DFT results

compound, space group, system, experimental value, theory, remark, theoretical VBM–CBM gap [eV]
ScNi2SiB2, "Cmmm, orthorhombic", -, -, r2SCAN, -, 0.00
Mg3Ni3Rh8Ga2, "Pm-3m, cubic", -, -, r2SCAN, -, 0.00
CoFe2ScIn2AlO10, "R3m, rhombohedral", -, -, r2SCAN+U, -, 1.51
MgIrAs2Se6, "P-31m, trigonal", -, -, r2SCAN+rVV10, -, 0.00
Cs4Er2InGaBr12, "P-1, triclinic", -, -, HSE06, 4f levels left out, 3.67
Ti2SnO6, "P2_1/c, monoclinic", -, -, r2SCAN+rVV10, -, 2.80
BaRuF5, P21/c, -, -, HSE06, -, 1.86
Ni6MnFe2Si3O16, "R3m, rhombohedral", -, -, r2SCAN, -, 0.08
AgCuSb2Te2S2, "Pm, monoclinic", -, -, HSE06, -, 1.12
cubic caesium antimonide, -, -, band gap 1.6 eV (DO3), an optimally tuned hybrid with spin-orbit coupling, -, 1.65
chromium dioxide (CrO2), "Pmmn, orthorhombic", -, -, HSE06, -, 1.01
PbSnO4, "P2/c, monoclinic", -, -, r2SCAN, -, 0.46
FeNi2, "Cmmm, orthorhombic", -, -, r2SCAN, -, 0.00
MgZnS2, "Pna2_1, orthorhombic", -, -, DD-RSH-CAM with spin-orbit coupling, -, 4.88
ZnGa2SiS6, C2, -, -, r2SCAN+rVV10, -, 2.77
Al3CrO6, "P321, trigonal", -, -, r2SCAN+U, -, 3.16
TiGe3N5, "Pnma, orthorhombic", -, -, r2SCAN+rVV10, -, 1.09
CBi2, "Fmmm, orthorhombic", -, -, r2SCAN+rVV10, -, 0.00
Na4Mn2Sc3RhO10, "P3m1, trigonal", -, -, HSE06, -, 2.80
Au2ZrGeNbAsO10, "P2_1, monoclinic", NSP calculation, -, r2SCAN, -, 0.92
NiGa2Sb3, P21/m, -, -, r2SCAN+rVV10, -, 0.00
cubic spinel zinc silicate, -, -, "Zn2SiO4 (willemite, R-3): band gap 5.4 eV", HSE06, -, 4.55
TlPr2MnTe5, "P-1, triclinic", -, -, r2SCAN, 4f levels left out, 0.00
rubidium auride (RbAu), "Pm-3m, cubic", -, -, HSE06, -, 0.31
calcite-type strontium carbonate, "R-3c, rhombohedral", -, -, DD-RSH-CAM with spin-orbit coupling, -, 9.41
BaPrZnSbO6, "Pc, monoclinic", -, -, HSE06, 4f levels left out, 4.00
VMnC, "Pmn2_1, orthorhombic", -, -, r2SCAN, -, 0.00
MgV5O12, "P1, triclinic", -, -, HSE06, -, 2.05
CsTlMnCl6, "F-43m, cubic", -, -, HSE06, -, 0.82
GdRuO3, "Cmcm, orthorhombic", -, -, HSE06, -, 2.14
rubidium metaphosphate (RbPO3), "Cmcm, orthorhombic", -, -, r2SCAN, -, 5.27
OsSbO4, "P2_1/m, monoclinic", -, -, HSE06, -, 1.85